Computed values

crystal  system  theory  remark  adsorption energy (negative if bound) [eV]
SnCl4 adsorbed on Si(100)-(2×1), with one Cl on each dimer atom  coverage 0.85 per nm², intact  r²SCAN+rVV10  not checked against measurements  -0.33
HfBr4 adsorbed on amorphous SiO2 with 4.1 Si-CH3 per nm²  coverage 0.69 per nm², intact  ωB97M-V//r²SCAN+rVV10  not checked against measurements; one small patch, and a learned potential made the glass  -1.07